Calculated properties

* monoclinic Au-Cu compound Au2Cu (C2/m): DFT (LDA) density of states within about 0.4 eV of the Fermi level 0.301 states/eV per atom
* MgZnLa4N4 (Cmmm): hybrid DFT (HSE06) density of states within about 0.4 eV of the Fermi level 0.259 states/eV per atom, shear modulus (Hill average) 62.85 GPa, Young's modulus (Hill average) 155.9 GPa, highest zone-centre vibration of the computed cell 455.4 cm⁻¹, Poisson's ratio (Hill average) 0.240, longitudinal speed of sound in a polycrystal 5.422 km/s
* monoclinic LuScIn4S8 (lutetium scandium indium sulfide) (C2/m), -3% (010) biaxial strain: optB88-vdW density of states within about 0.4 eV of the Fermi level 0.393 states/eV per atom
* monoclinic Ti-Mo-W-Al compound Ti4MoWAl6 (C2/m), uniaxially strained by -0.8% along [010]: DFT (r2SCAN) density of states within about 0.4 eV of the Fermi level 0.594 states/eV per atom, energy relative to the unstrained cell 0.422 meV/atom, uniaxial stress, positive in tension -0.986 GPa
* rhombohedral Ag3SbO4 (R3c): BLYP density of states within about 0.4 eV of the Fermi level 0.399 states/eV per atom
* tetragonal ScMn2Si2 (scandium manganese silicide) (I4/mmm): DFT (r2SCAN) density of states within about 0.4 eV of the Fermi level 0.532 states/eV per atom, spin polarisation near the Fermi level -17.47 %, largest spin moment on one atom 2.434 μB
* orthorhombic Co-Pt compound CoPt (Pmma): WC (remark: not the ground state) density of states within about 0.4 eV of the Fermi level 1.514 states/eV per atom, largest spin moment on one atom 1.896 μB [experiment: CoPt (CuAuI type, P4/mmm): ordered moment 1.6 μB (for Co, ordered)]
* trigonal W2ZrMoS8 (tungsten zirconium molybdenum sulfide) (P3m1), same cell size and shape as W2TiMoS8: rev-vdW-DF2 density of states within about 0.4 eV of the Fermi level 0.143 states/eV per atom
* orthorhombic Mn-Ti-Nb-Au compound MnTiNbAu (Cmm2): hybrid DFT (HSE06) density of states within about 0.4 eV of the Fermi level 0.539 states/eV per atom, spin polarisation near the Fermi level -21.70 %, largest spin moment on one atom 4.128 μB
* orthorhombic Ta-Pt compound TaPt (Pmma): r2SCAN+rVV10 density of states within about 0.4 eV of the Fermi level 0.719 states/eV per atom
* tetragonal Cu-Pt-Cd compound CuPtCd4 (P4/mmm): HISS density of states within about 0.4 eV of the Fermi level 0.340 states/eV per atom
* TiTa3Nb2N6 (R32): BEEF-vdW density of states within about 0.4 eV of the Fermi level 0.295 states/eV per atom